1. Ca2ZnSb2 (P21/c, no. 14): r2SCAN+rVV10 ⟨q_Bader⟩(Ca) 1.41 e, ⟨q_Bader⟩(Zn) 0.12 e, ⟨q_Bader⟩(Sb) -1.47 e
2. C2H8Br2N4S2Se (P21/c, no. 14): r2SCAN+rVV10 ⟨q_Bader⟩(C) 1.20 e, ⟨q_Bader⟩(H) 0.49 e, ⟨q_Bader⟩(N) -1.32 e, ⟨q_Bader⟩(Se) 0.36 e, ⟨q_Bader⟩(S) 0.01 e, ⟨q_Bader⟩(Br) -0.70 e
3. LuTc4Ge2 (Cmmm, no. 65): r2SCAN ⟨q_Bader⟩(Lu) 1.73 e, ⟨q_Bader⟩(Tc) -0.06 e, ⟨q_Bader⟩(Ge) -0.74 e
4. CaTiSn(PO4)3 (R3c): r2SCAN+U ⟨q_Bader⟩(Ca) 1.69 e, ⟨q_Bader⟩(Ti) 2.18 e, ⟨q_Bader⟩(Sn) 2.76 e, ⟨q_Bader⟩(P) 3.91 e, ⟨q_Bader⟩(O) -1.53 e
5. Ba3Al2Sn4 (C2/m): r2SCAN ⟨q_Bader⟩(Ba) 1.22 e, ⟨q_Bader⟩(Al) 0.88 e, ⟨q_Bader⟩(Sn) -1.35 e
6. W2Si (I4/mcm, no. 140): r2SCAN ⟨q_Bader⟩(W) 0.35 e, ⟨q_Bader⟩(Si) -0.69 e
7. CsKSnSeS2 (C2/m): r2SCAN+rVV10 ⟨q_Bader⟩(Cs) 0.81 e, ⟨q_Bader⟩(K) 0.83 e, ⟨q_Bader⟩(Sn) 1.46 e, ⟨q_Bader⟩(Se) -0.99 e, ⟨q_Bader⟩(S) -1.06 e
8. Sr2InPbP (P21/m): r2SCAN+rVV10 ⟨q_Bader⟩(Sr) 1.42 e, ⟨q_Bader⟩(In) 0.01 e, ⟨q_Bader⟩(Pb) -1.17 e, ⟨q_Bader⟩(P) -1.67 e
9. MnRu5Al6 (Cmmm, no. 65): r2SCAN ⟨q_Bader⟩(Mn) 0.08 e, ⟨q_Bader⟩(Ru) -2.37 e, ⟨q_Bader⟩(Al) 1.96 e
10. KMgScCl6 (P-31c, no. 163): r2SCAN+rVV10 ⟨q_Bader⟩(K) 0.88 e, ⟨q_Bader⟩(Mg) 1.74 e, ⟨q_Bader⟩(Sc) 2.03 e, ⟨q_Bader⟩(Cl) -0.77 e
11. SrAlTaO5 (C2/c): r2SCAN ⟨q_Bader⟩(Sr) 1.65 e, ⟨q_Bader⟩(Al) 2.56 e, ⟨q_Bader⟩(Ta) 3.07 e, ⟨q_Bader⟩(O) -1.46 e
12. Ba2Sn3Ge2 (C2/m): r2SCAN ⟨q_Bader⟩(Ba) 1.25 e, ⟨q_Bader⟩(Sn) -0.36 e, ⟨q_Bader⟩(Ge) -0.70 e
13. NiIr2Te4 (Fd-3m, no. 227): r2SCAN ⟨q_Bader⟩(Ni) 0.01 e, ⟨q_Bader⟩(Ir) -0.39 e, ⟨q_Bader⟩(Te) 0.19 e
14. MgFePd4Ga2 (P4/mmm, no. 123): r2SCAN ⟨q_Bader⟩(Mg) 1.61 e, ⟨q_Bader⟩(Fe) 0.72 e, ⟨q_Bader⟩(Pd) -0.79 e, ⟨q_Bader⟩(Ga) 0.41 e
15. Tl4CeTe4 (C2/m): r2SCAN+rVV10 ⟨q_Bader⟩(Tl) 0.41 e, ⟨q_Bader⟩(Ce) 1.67 e, ⟨q_Bader⟩(Te) -0.83 e
16. Sm2SCl4 (C2/c, no. 15): r2SCAN ⟨q_Bader⟩(Sm) 2.10 e, ⟨q_Bader⟩(S) -1.23 e, ⟨q_Bader⟩(Cl) -0.74 e
17. Ca3Mg2Zn9 (Immm): r2SCAN ⟨q_Bader⟩(Ca) 1.35 e, ⟨q_Bader⟩(Mg) 1.45 e, ⟨q_Bader⟩(Zn) -0.77 e
18. SrBiPaO2 (I4mm, no. 107): r2SCAN ⟨q_Bader⟩(Sr) 1.50 e, ⟨q_Bader⟩(Bi) -1.29 e, ⟨q_Bader⟩(Pa) 2.43 e, ⟨q_Bader⟩(O) -1.32 e
19. Nb2GeC MAX phase (P63/mmc): r2SCAN ⟨q_Bader⟩(Nb) 1.39 e, ⟨q_Bader⟩(Ge) -0.92 e, ⟨q_Bader⟩(C) -1.86 e
20. ordered Mg0.5Zn0.5Te (I-42d, no. 122): r2SCAN+rVV10 ⟨q_Bader⟩(Mg) 1.60 e, ⟨q_Bader⟩(Zn) 0.62 e, ⟨q_Bader⟩(Te) -1.11 e
21. CoNiAl2 (P4/mmm, no. 123): r2SCAN ⟨q_Bader⟩(Co) -1.96 e, ⟨q_Bader⟩(Ni) -1.90 e, ⟨q_Bader⟩(Al) 1.93 e
22. trirutile-type NiTa2O6: r2SCAN+U ⟨q_Bader⟩(Ni) 1.40 e, ⟨q_Bader⟩(Ta) 3.06 e, ⟨q_Bader⟩(O) -1.25 e
23. Lu8Te (P-62m, no. 189): r2SCAN ⟨q_Bader⟩(Lu) 0.21 e, ⟨q_Bader⟩(Te) -1.66 e
24. Ta3Nb4W (P4/mmm, no. 123): r2SCAN ⟨q_Bader⟩(Ta) -0.04 e, ⟨q_Bader⟩(Nb) 0.26 e, ⟨q_Bader⟩(W) -0.92 e
25. NiRuP6 (C2/m, no. 12): r2SCAN ⟨q_Bader⟩(Ni) 0.21 e, ⟨q_Bader⟩(Ru) 0.14 e, ⟨q_Bader⟩(P) -0.06 e
26. K2UTiO6 (Fm-3m): r2SCAN ⟨q_Bader⟩(K) 0.84 e, ⟨q_Bader⟩(U) 2.97 e, ⟨q_Bader⟩(Ti) 2.37 e, ⟨q_Bader⟩(O) -1.17 e
27. PtV5Te12 (Cm): r2SCAN+rVV10 ⟨q_Bader⟩(Pt) -0.48 e, ⟨q_Bader⟩(V) 1.13 e, ⟨q_Bader⟩(Te) -0.43 e
28. Pd3BBi (Pm-3m, no. 221): r2SCAN ⟨q_Bader⟩(Pd) -0.21 e, ⟨q_Bader⟩(B) 0.03 e, ⟨q_Bader⟩(Bi) 0.61 e
29. MgPt6Zn5 (Immm, no. 71): r2SCAN ⟨q_Bader⟩(Mg) 1.64 e, ⟨q_Bader⟩(Pt) -0.80 e, ⟨q_Bader⟩(Zn) 0.64 e
30. SrMgI4 (P2/m, no. 10): r2SCAN+rVV10 ⟨q_Bader⟩(Sr) 1.52 e, ⟨q_Bader⟩(Mg) 1.68 e, ⟨q_Bader⟩(I) -0.80 e
31. LiNd2Si2 (P4/mbm): r2SCAN ⟨q_Bader⟩(Li) 0.85 e, ⟨q_Bader⟩(Nd) 1.23 e, ⟨q_Bader⟩(Si) -1.65 e
32. LaZrIn6 (P4/mmm, no. 123): r2SCAN ⟨q_Bader⟩(La) 1.21 e, ⟨q_Bader⟩(Zr) 1.13 e, ⟨q_Bader⟩(In) -0.39 e